DFT results

Calculations on tetragonal C$_{8}$H$_{24}$FeGe$_{4}$N$_{2}$S$_{10}$ (I$\bar{4}$) with r2SCAN+rVV10 yield a gap slope with pressure of -10.5 meV/GPa, a computed gap slope with log volume of 0.20 eV, a computed least direct gap slope with log volume of 0.37 eV, a log moment slope with log volume of 0.02 and a hydrostatic bulk modulus of 19.0 GPa. With r2SCAN+rVV10, we obtain for trigonal Cs$_{3}$Sb$_{2}$I$_{6}$Cl$_{3}$ (P$\bar{3}$m1) an electrons per atom (filled shells, Cs 5p) of 6.0, a band centre from the valence band top (filled shells, Cs 5p) of -7.84 eV, an electrons per atom (filled shells, Sb 5s) of 1.9, a band centre from the valence band top (filled shells, Sb 5s) of -8.18 eV, an electrons per atom (filled shells, Sb 5p) of 2.3 and an electrons per atom (filled shells, I 5p) of 5.4.